Simulation summary

Q: What does r2SCAN+rVV10 give for a (100)-oriented surface of CrSbSe3 (chromium antimony triselenide) (Pnma, #62) (outermost layer Sb, subsurface Se, Se, Cr and 2 Se, from the bulk band edges)?
A: The ionization potential is 3.98 eV.

Task: estimate the r2SCAN+U result for the (01-12) surface of CaMoF6 (R-3) (ending in F over 2 F, from the bulk band edges).
Answer: ionization potential 7.32 eV

Q: What does HSE06 give for the MgZn4O5 (10-10) surface (P3m1, #156) (outermost layer Mg2Zn3O5, subsurface Zn5O5, from the bulk band edges)?
A: The ionization potential is 6.44 eV.

Task: estimate the HSE06 result for the BaFeF4 (010) surface (Cmc21, #36) (outermost layer F, subsurface F and Ba, from the bulk band edges).
Answer: ionization potential 5.35 eV

Task: estimate the HSE06 result for the Ba2ZnF6 (110) surface (Cmce, #64) (outermost layer F, subsurface Ba, from the bulk band edges).
Answer: ionization potential 7.77 eV

Q: What does r2SCAN+rVV10 give for the stannite-type Cu2CdSnTe4 (110) surface (outermost layer CdSnTe2, subsurface Cu2Te2, from the bulk band edges)?
A: The ionization potential is 5.09 eV.

Task: estimate the HSE06 result for the Mg3SeS2 (103) surface (Immm, #71) (outermost layer Mg3SeS2, subsurface Mg3SeS2, from the bulk band edges).
Answer: ionization potential 5.63 eV

Task: estimate the HSE06 result for the Rb2PdC2 (10-10) surface (P-3m1, #164) (outermost layer Rb, subsurface PdC2, from the bulk band edges).
Answer: ionization potential 2.64 eV